First-principles data

PtFe6Ni7 (space group P4/mmm), at 1.5 GPa
functional: BEEF-vdW
magnetic moment per atom: 1.46 Bohr magnetons per atom

orthorhombic WO₃ (space group Pbcn, #60), -2% (001) biaxial strain
functional: r2SCAN
conduction-band effective mass: 0.41 m_e
measured: unstrained WO3 (P21/c): electron mass = 0.9 m_e (298 K, approximate value)

HfVSe4 (space group P21/m), spins ferromagnetic
functional: rev-vdW-DF2
E_form: -0.99 eV/atom

CaSn4Se5 (space group R-3m), +3.6% shear strain between [0001] and [11-20]
functional: r2SCAN
strain energy per atom: 5.062 meV atom⁻¹
τ_shear: 1.641 GPa

orthorhombic CrRu₅ (space group Cmmm, #65)
functional: MACE-MPA-0 (machine-learned potential)
E_form: 0.10 eV/atom

monoclinic C₂₂H₁₂S₂ (space group P2₁, #4), +3% shear deformation between [010] and [100]
functional: PBEsol+D3
remark: doubtful: the cells may differ in a second way, such as a distortion that only some of them made, so their differences needn't come from the stated change
computed direct band gap: 1.392 eV

orthorhombic Mn₃Co₄Al (space group Cmmm, #65), (001) in-plane biaxial strain of +2.25%, no out-of-plane cell relaxation
functional: GAM
magnetic moment per atom: 1.83 Bohr magnetons per atom

monoclinic Ca₄Ni₄Pb (space group C2/m, #12)
functional: HSE06
E_form: -0.16 eV/atom

LaRuIrAsP (space group C222)
functional: r2SCAN+SOC
E_form: -0.98 eV/atom

hexagonal ZnTe (space group P6₄22, #181), at 4 GPa
functional: HSE06
computed direct band gap: 1.668 eV
harmonic average of the effective mass of holes over crystal directions: 0.295 m_e
measured: ZnTe (F-43m) at ambient pressure: band gap = 2.28 eV (298 K); ZnTe (zincblende, F-43m) at ambient pressure: hole mass = 0.65 m_e (300 K)

NiAs-type MgS (space group P6₃/mmc, #194)
functional: r2SCAN
polycrystalline shear modulus in the Voigt-Reuss-Hill approximation: 49.41 GPa
Hill-averaged Young's modulus: 123.1 GPa
total-energy difference E − E_P63mc: 1.69 meV atom⁻¹
VRH Poisson's ratio: 0.245
polycrystalline longitudinal elastic wave velocity vl: 7.418 km/s

Cr2FeGa (space group F-43m)
functional: AM05
remark: doubtful
mean density of states in a window of roughly ±0.2 eV centred on EF: 0.846 states/eV per atom
average band velocity magnitude at EF: 2.070 10⁵ m/s
spin polarization near EF: -69.93 %
largest local spin magnetic moment μ_spin: 1.053 Bohr magnetons